- mixed Cl/F-terminated Ge(100)-(2×1), made from the one-Cl-per-dimer-atom surface by replacing 6.3 Cl per nm² with F, reaction Cl(surface) + 1/2 F2(g) → F(surface) + 1/2 Cl2(g), 1.28 nm² supercell: HSE06//r2SCAN+rVV10 (remark: r2SCAN+rVV10 missed its lab check on metals) average ΔE of reaction over the coverage range from zero to the present coverage -1.59 eV
- clean (-111)-oriented monoclinic ZrO2 surface, Mo atom (bonded to O and 4 Cl, and to O of the surface) of intact adsorbed MoOCl4, adsorbed at an areal density of 0.75/nm²: PBEsol ΔSCF on r2SCAN+rVV10 geometries (remark: its lab check passed, but had no case like this; partly dissociated, with a bond stretched by over 18%; its calibration, in a metal, may not carry over; less sure, as electrons probably drifted into a level that the hole pulls down; functionals disagree widely; less sure for a transition metal in a compound) Mo 3d5/2 BE (vs. E_vac of the adsorbate-free surface, one-point calibration to experiment) 237.19 eV
- amorphous Ga-Zn oxide (Ga:Zn = 2:1), Zn atom (bonded to 4 O; 3.76 Å from the defect) at an O vacancy holding one H (charge +1; as H on metal; the missing O was bonded to 3 Ga; nearest metals Ga at 1.8 Å, Ga at 1.9 Å, Ga at 2.9 Å, Ga at 3.5 Å and Zn at 3.5 Å): LAK on r2SCAN geometries (remark: such values missed their lab check; a learned potential made the glass) ⁶⁷Zn quadrupolar coupling constant C_Q -30.8 MHz
- an O vacancy near the interface of HfO2 on GaN(0001), 3.3 Å into the amorphous HfO2 from interface 1, the Ga face, (0001), of GaN against HfO2, at a site bonded to 4 Hf: DFT-r2SCAN (remark: one site in one model; one charge is only metastable; the defect moves or rebonds away from this site; not converged with the cell's size; a lower structure may be missing; the same calculation in HSE06 missed its lab check) Et − Ev (+2/-2), GaN 3.43 eV